First-principles data

Within r2SCAN+rVV10, NaTiBr<sub>4</sub> (sodium titanium bromide) (space group #14) (remark: the magnetic order is undecided) is found to have a largest atomic moment of 0.86 μB, a magnetisation of 0.07 T and a lead of parallel spins over the best other order of 0.0 meV per magnetic atom.
Rb3Mo2I9 (space group R3m) was studied in r²SCAN, where its net magnetic moment equals 0.0 μB/atom.
ZnPH (space group #31) was studied in r²SCAN, where its theoretical least direct gap equals 1.28 eV.
LiCa4MnRu2O12 (space group P21/c) was studied in r2SCAN+U (remark: the magnetic order is undecided), where its net magnetic moment equals 0.1 μB/atom.
Within GGA-PBEsol, MgNi4Cd (space group F-43m) is found to have a volume of 13 Å³/atom.
PbHgAu<sub>4</sub>S<sub>4</sub> (lead mercury gold sulfide) (space group #5) was studied in optB86b-vdW, where its formation energy equals -0.1 eV/atom.
Rb<sub>3</sub>Lu<sub>2</sub>Cl<sub>9</sub> (rubidium lutetium chloride) (space group #164) was studied in r2SCAN+rVV10, where its formation energy equals -2.5 eV/atom.
K2U3O9 (space group P4mm) was studied in PET-OMat, harmonic (on a structure that the potential relaxed and DFT didn't), where its lowest optical phonon at Γ (negative if imaginary) by a learned potential equals 49 cm⁻¹, its highest phonon at Γ without the LO shift by a learned potential equals 482 cm⁻¹, its lowest phonon among the waves that double the cell (negative if imaginary) by a learned potential equals -42 cm⁻¹, its most imaginary phonon (negative, or 0 if there is none) by a learned potential equals -42 cm⁻¹ and its top of the phonon spectrum by a learned potential equals 756 cm⁻¹.